According to TASK on r²SCAN+rVV10 geometries, a short-circuited metal-insulator-metal stack (metal: Rh(111), insulator: wurtzite Al0.86Sc0.14N(0001)) (thickness 8 cation planes, cation-ordered alloy (zigzag chains of the less abundant cation), fcc-Rh strained in plane to the ferroelectric, atomically sharp interfaces, monodomain) (remark: not checked against measurements) has an out-of-plane electric field in the film (negative if it opposes the polarization) of 0.5 MV/cm.
According to PBEsol on r²SCAN+rVV10 geometries, the Pt(001)/P4mm-BaTiO3(001)/Pt(001) junction in short circuit (17 cation planes thick, ending in BaO, fcc Pt strained to fit the film, abrupt single-domain model, with La in place of all the outermost cations at its top interface, polarized away from the top interface, reached by spontaneous reversal from the opposite polarity) (remark: not checked against measurements) has an out-of-plane electric field in the film (negative if it opposes the polarization) of 0.4 MV/cm.
At the r²SCAN+rVV10 level, the Co(0001)/w-Al0.75Y0.25N(0001)/Co(0001) junction in short circuit (ordered-alloy slab of 8 cation planes, minority cations forming zigzag chains, hcp Co strained to be commensurate with the slab, abrupt single-domain approximation) (remark: not checked against measurements) shows an out-of-plane electric field in the film (negative if it opposes the polarization) of 1.6 MV/cm.
According to r²SCAN+rVV10, an orthorhombic (Pca2_1) Hf0.5Zr0.5O2(111) ferroelectric capacitor with Ru(0001) electrodes at zero bias (film of 6 cation layers, cation-ordered alloy, lattice-matched hcp Ru, sharp interfaces and one domain, cubic fluorite as the P = 0 reference, first metal plane of the top electrode made of Pt, P down, away from the top interface) (remark: not checked against measurements) has an out-of-plane electric field in the film (negative if it opposes the polarization) of -1.8 MV/cm.
At the LDA on r²SCAN+rVV10 geometries level, the short-circuited TiN(111)/Pca2_1-Hf0.5Zr0.5O2(001)/TiN(111) heterostructure with each electrode terminated by its Ti plane (8 cation planes thick, ordered alloy, rock-salt TiN strained to fit the film, abrupt single-domain model, polarization counted from cubic fluorite, with 1 O removed for each outermost cation at its top interface, polarized away from the top interface) (remark: not checked against measurements; the film became distorted at an interface) shows an out-of-plane electric field in the film (negative if it opposes the polarization) of -3.3 MV/cm.
According to PBEsol on r²SCAN+rVV10 geometries, a shorted ferroelectric capacitor of (001)-oriented HfO2 (space group Pca2_1) with VO2-terminated SrVO3(001) electrodes (film of 8 cation planes, cubic perovskite SrVO3 strained to match the film, sharp interfaces with a single domain, polarization referenced to cubic fluorite) (remark: not checked against measurements; the electrode is strained by up to 7.2%; an electrode reconstructed; sensitive to spin) has an out-of-plane electric field in the film (negative if it opposes the polarization) of 4.7 MV/cm.
According to LDA on r²SCAN+rVV10 geometries, a shorted capacitor of polar (Pca21) Hf0.5Zr0.5O2 (001) between Si-ended WSi2(001) electrodes (8 cation planes thick, ordered alloy, tetragonal WSi2 strained to fit the film, abrupt single-domain model, polarization counted from cubic fluorite) (remark: not checked against measurements) has an out-of-plane electric field in the film (negative if it opposes the polarization) of 4.8 MV/cm.
At the PBEsol on r²SCAN+rVV10 geometries level, a shorted ferroelectric capacitor of (001)-oriented ZrO2 (space group Pca2_1) with NiO2-terminated LaNiO3(001) electrodes (film of 8 cation planes, cubic perovskite LaNiO3 strained to match the film, sharp interfaces with a single domain, polarization referenced to cubic fluorite) (remark: not checked against measurements; the electrode is strained by up to 5.7%; an electrode reconstructed; sensitive to spin; carriers spilled into the film in r2SCAN+rVV10, so barriers and fields reflect a pinned band edge, not the interface) shows an out-of-plane electric field in the film (negative if it opposes the polarization) of 0.1 MV/cm.
At the PBEsol on r²SCAN+rVV10 geometries level, a shorted capacitor of polar (Pca21) Hf0.5Zr0.5O2 (001) on Ti-ended TiN(111) and under Ta-ended TaN(111) (8 cation planes thick, ordered alloy, rock-salt TiN and rock-salt TaN strained to fit the film, abrupt single-domain model, polarization counted from cubic fluorite, polarized toward the top interface) (remark: not checked against measurements) shows an out-of-plane electric field in the film (negative if it opposes the polarization) of 4.0 MV/cm.
According to PBEsol on r²SCAN+rVV10 geometries, the short-circuited TiN(111)/Pca2_1-HfO2(001)/TiN(111) heterostructure with each electrode terminated by its Ti plane (8 cation planes thick, rock-salt TiN strained to fit the film, abrupt single-domain model, polarization counted from cubic fluorite, with 1/2 O removed for each outermost cation at its top interface, polarized away from the top interface) (remark: not checked against measurements) has an out-of-plane electric field in the film (negative if it opposes the polarization) of 0.4 MV/cm.
At the PBEsol on r²SCAN+rVV10 geometries level, the TiB2(0001)/w-Zn0.67Mg0.33O(0001)/TiB2(0001) junction in short circuit with Ti termination of both electrodes (film of 8 cation planes, ordered alloy, rarer cation arranged in zigzag chains, TiB2 in the AlB2 structure strained in-plane to the film, one polarization domain) (remark: not checked against measurements; the electrode is strained by up to 7.3%; an interface reacted; carriers spilled into the film in r2SCAN+rVV10, so barriers and fields reflect a pinned band edge, not the interface) shows an out-of-plane electric field in the film (negative if it opposes the polarization) of 7.5 MV/cm.
At the LDA on r²SCAN+rVV10 geometries level, a zero-bias (short-circuit) capacitor with Rh(110) contacts on both sides of a P21/c ZrO2(001) layer (film of 8 cation layers held to the polar phase's cell, 2-fold axis a along the polar phase's long axis, face-centred cubic Rh in-plane strained to the film, abrupt, single domain) (remark: not checked against measurements) shows an out-of-plane electric field in the film (magnitude) of 0.0 MV/cm.
At the LDA on r²SCAN+rVV10 geometries level, an orthorhombic (Pca2_1) Hf0.5Zr0.5O2(001) ferroelectric capacitor with W(110) electrodes at zero bias (8 cation planes, ordered cation sublattice, film's in-plane lattice imposed on bcc W, abrupt monodomain model, top interface with Y on all outermost cation sites and a deficit of 1/2 O per such site, P (from cubic fluorite) pointing toward the bottom interface) (remark: not checked against measurements) shows an out-of-plane electric field in the film (negative if it opposes the polarization) of -3.0 MV/cm.
According to r²SCAN+rVV10, a shorted capacitor of polar (Pca21) Hf0.5Zr0.5O2 (111) between Rh(111) electrodes (6 cation planes thick, ordered alloy, fcc Rh strained to fit the film, abrupt single-domain model, polarization counted from cubic fluorite, with 1/2 N added for each outermost cation at its top interface, polarized away from the top interface) (remark: not checked against measurements) has an out-of-plane electric field in the film (negative if it opposes the polarization) of -3.2 MV/cm.
At the LDA on r²SCAN+rVV10 geometries level, a shorted capacitor of tetragonal (P4mm) BaTiO3 (001) on SrO-ended SrRuO3(001) and under SrO-ended SrMoO3(001) (17 cation planes thick, ending in TiO2, cubic perovskite SrRuO3 and cubic perovskite SrMoO3 strained to fit the film, abrupt single-domain model, polarized away from the top interface) (remark: not checked against measurements; sensitive to the k-mesh; sensitive to spin; a band edge is near the Fermi level in r2SCAN+rVV10, so carriers may spill into the film) shows an out-of-plane electric field in the film (negative if it opposes the polarization) of -0.8 MV/cm.
According to RPBE on r²SCAN+rVV10 geometries, a shorted MIM structure with cobalt-terminated CoAl(001) plates and a (001)-oriented P4mm PbZr0.5Ti0.5O3 insulator (17 cation planes thick, ending in PbO, ordered alloy, CsCl-type CoAl strained to fit the film, abrupt single-domain model) (remark: not checked against measurements; sensitive to spin) has an out-of-plane electric field in the film (negative if it opposes the polarization) of -2.3 MV/cm.